Computed values

hcp Ru (11-23)[1-100] symmetric tilt grain boundary containing Ni, one solute atom per 0.83 nm² / DFT-PBEsol (remark: only its sign in r2SCAN was checked against measurements) / ΔW$_{sep}$ per solute atom (Rice-Wang), solute at the most stable site of either fracture surface, negative for embrittlement: -0.56 eV